Ca2RhPt3Si4 (C222), Zn substituting for Si (site 3 of 3), 1 in 12 by r2SCAN -> lattice constant a 5.827 Å, cell length b 5.834 Å, length of lattice vector c 10.12 Å, average bond length at the dopant site (5 nearest neighbors) 2.560 Å, ΔV_atom/V_atom 0.908 %
ZrNi₂Cu₃ (Cmmm, #65) by r2SCAN -> lattice constant a 4.738 Å, cell length b 8.203 Å, length of lattice vector c 4.048 Å, ρ_calc 8.428 g/cc, average nearest-neighbor distance 2.454 Å, Zr–neighbour distance averaged over the 6 closest atoms 2.735 Å
Pd6Ag2Cu3 (R-3m), Cd substituting for Pd (next to 3 Ag and 9 Pd), 16.7% Cd by r2SCAN -> lattice constant a 2.802 Å, average bond length at the dopant site (12 nearest neighbors) 2.859 Å, ΔV_atom/V_atom 2.966 %
Nb4V3C2N5 (Imm2) by PBEsol -> lattice constant a 3.024 Å, cell length b 4.300 Å, length of lattice vector c 21.24 Å
Ni₆AuCu₂Sn₃ (I4/mmm, #139) by r2SCAN -> lattice constant a 4.195 Å, length of lattice vector c 18.34 Å
PuGa₆ (P4/nbm, #125), point defect Cd_{Ga} (5-fold site), on 1 of 24 sublattice sites by PBEsol (remark: not the ground state) -> lattice constant a 5.868 Å, length of lattice vector c 7.636 Å, average bond length at the dopant site (5 nearest neighbors) 2.634 Å, ΔV_atom/V_atom 1.423 %
zinc selenide (Cm, #8), point defect Cd_{Zn} (site 3 of 6), on 1 of 18 sublattice sites by r2SCAN -> lattice constant a 6.968 Å, cell length b 4.022 Å, length of lattice vector c 19.88 Å, average bond length at the dopant site (4 nearest neighbors) 2.612 Å, ΔV_atom/V_atom 1.387 %
Nb₄B₂SnS (P6̄m2, #187) by r2SCAN -> lattice constant a 3.336 Å, length of lattice vector c 12.73 Å
Hf₆CoP₂ (P31m, #157), point defect Ta_{Hf} (14-fold site), on 1 of 18 sublattice sites by r2SCAN -> lattice constant a 7.267 Å, length of lattice vector c 3.481 Å, average bond length at the dopant site (2 nearest neighbors) 2.469 Å, ΔV_atom/V_atom -0.782 %
Y7CoI12 (R-3), Lu substituting for Y (6-fold site), 7.14% Lu by HSE06 -> lattice constant a 15.54 Å, length of lattice vector c 10.86 Å, average bond length at the dopant site (6 nearest neighbors) 2.983 Å, ΔV_atom/V_atom -0.221 %
Co₂Ni₃Cu (P3̄m1, #164) by r2SCAN -> lattice constant a 4.944 Å, length of lattice vector c 6.091 Å, ρ_calc 9.206 g/cc, average nearest-neighbor distance 2.460 Å, minimum distance between any two atoms 2.451 Å
Sc₄AgZnGa₂ (R3̄m, #166), point defect Ti_{Sc} (8-fold site), on 1 of 16 sublattice sites by r2SCAN -> lattice constant a 4.739 Å, length of lattice vector c 23.17 Å, average bond length at the dopant site (8 nearest neighbors) 2.898 Å, ΔV_atom/V_atom -0.901 %